LDA predicts that the Mn_Fe defect in FeAsO4 (ferric arsenate) in P-1 (1 in every 10 substituted) has a computed maximum gap around the Fermi energy of 0.758 eV and a computed energy gap between occupied and unoccupied states of 0.758 eV.
HSE06 predicts that the Sn_Pb defect in AgPb2ClBr4 in C2/m (1 in every 6 substituted) has a computed maximum gap around the Fermi energy of 3.103 eV and a computed energy gap between occupied and unoccupied states of 3.103 eV.
HSE06 predicts that Cs2AsBr5 in I4mm has a computed maximum gap around the Fermi energy of 3.478 eV and a computed energy gap between occupied and unoccupied states of 3.478 eV.
r²SCAN+rVV10 gives the As_W defect in Ba3W2O9 in R-3c (1 in every 4 substituted) a computed maximum gap around the Fermi energy of 3.652 eV and a computed energy gap between occupied and unoccupied states of 0.101 eV.